Computed values

Compound & System & Method & Remark & Energy of molecular adsorption, with negative values meaning bound [eV] \\
\hline
amorphous SiO₂ film surface with an areal OH density of 4.1/nm² & tetrakis(ethylmethylamido)hafnium adsorbed, A = 1.45 nm² per cell & optB88-vdW//r2SCAN+rVV10 & not checked against measurements; one patch of a glass that a learned potential made; the slab has a lower form & -1.68 \\